First-principles data

HSE06+D3(BJ) run on NbSnS2Se2 in P-3m1, +2.4% biaxial strain in the (0001) plane, other dimensions held (remark: without LO-TO splitting) finished: top zone-centre optical mode = 366 cm-1
PET-MAD-S 1.6 (machine-learned potential) run on Fr4ZnSb2 in R-3m (remark: without LO-TO splitting) finished: top zone-centre optical mode = 299 cm-1
PBEsol run on KSe8 in I-4m2 (remark: without LO-TO splitting) finished: top zone-centre optical mode = 281 cm-1
PBEsol run on La₃Bi₂S in Immm, No. 71 (remark: without LO-TO splitting) finished: top zone-centre optical mode = 205 cm-1
r2SCAN+D3(BJ) run on RbLiSnCl₆ in P312, No. 149 (remark: without LO-TO splitting) finished: top zone-centre optical mode = 325 cm-1
r2SCAN+D3(BJ) run on As2OS2 in P4/nmm (remark: without LO-TO splitting) finished: top zone-centre optical mode = 517 cm-1
r2SCAN run on ZrZnGa₂ in P4/mmm, No. 123, at 1.5 GPa (remark: without LO-TO splitting) finished: top zone-centre optical mode = 248 cm-1
PET-OMat-S (machine-learned potential) run on Mn₂AlGe in I4mm, No. 107, lattice parameters set to Mn₂GaGe values (remark: without LO-TO splitting) finished: top zone-centre optical mode = 385 cm-1
r2SCAN run on GaAlN₂ in Pmmn, No. 59, shear strain of +1.5% between the [010] and [001] directions (remark: without LO-TO splitting) finished: top zone-centre optical mode = 707 cm-1
PET-MAD-S 1.6 (machine-learned potential) run on RuTi₃CN in Amm2, No. 38 (remark: without LO-TO splitting) finished: top zone-centre optical mode = 721 cm-1
PBEsol run on HgZnSn₂Bi₄ in I4̄, No. 82 (remark: without LO-TO splitting) finished: top zone-centre optical mode = 159 cm-1
PBEsol run on HgScAu₂Si₂ in P6̄m2, No. 187, (0001)-plane biaxial strain: +4.5% (remark: without LO-TO splitting) finished: top zone-centre optical mode = 279 cm-1